{"formula": "W(110) on top of diamond-type C(110)", "xc": "r²SCAN+rVV10", "film–substrate separation [Å]": 1.93}
{"formula": "TiAl(101) on top of PdCoO2(01−12)", "xc": "r²SCAN+rVV10", "film–substrate separation [Å]": 1.46}
{"formula": "Ag(111) on top of Li2SiO3(100)", "xc": "r²SCAN+rVV10", "film–substrate separation [Å]": 2.58}
{"formula": "Al(111) on top of Hf-terminated SrHfO3(101)", "xc": "r²SCAN+rVV10", "film–substrate separation [Å]": 2.34}
{"formula": "Pt(111) on top of Y2SiO5(001)", "xc": "r²SCAN+rVV10", "film–substrate separation [Å]": 2.20}
{"formula": "Rh(001) on Pt2Si(100) (ThH2 structure)", "xc": "r²SCAN+rVV10", "film–substrate separation [Å]": 2.05}
{"formula": "Ta(110) on top of corundum-type Al2O3(11−20)", "xc": "r²SCAN+rVV10", "film–substrate separation [Å]": 1.54}
{"formula": "Pt(111) on top of α-cristobalite-type SiO2(001)", "xc": "r²SCAN+rVV10", "film–substrate separation [Å]": 1.66}
{"formula": "Ag(111) on top of YSi(010)", "xc": "r²SCAN+rVV10", "film–substrate separation [Å]": 2.57}
{"formula": "CuZn(110) on top of diamond-type C(110)", "xc": "r²SCAN+rVV10", "film–substrate separation [Å]": 1.78}
{"formula": "Pd(001) on top of corundum-type Ga2O3(0001)", "xc": "r²SCAN+rVV10", "film–substrate separation [Å]": 1.96}
{"formula": "Ta(110) on top of Sr-terminated SrZrO3(010)", "xc": "r²SCAN+rVV10", "film–substrate separation [Å]": 2.44}